Simulation summary

Q: What does r2SCAN give for the (010) surface of In2GaN3 (space group Cmc21)?
A: The E_surf is 1.54 J/m².

Task: estimate the r2SCAN result for Au3GaAl8 (space group I4/mmm).
Answer: volume per atom 18.0 Å³ per atom

Q: What does r2SCAN+rVV10 give for the (0001) surface of RbLiSn2 (space group R-3m)?
A: The ionization potential (IP) is 1.81 eV.

Q: What does r2SCAN give for the Cu3RhH (011) surface (space group Imma, #74) (remark: on (011), C next to Rh, H to Cu and Rh)?
A: The final-state energy for CH4 dissociation onto adjacent sites (r2SCAN) is 0.07 eV.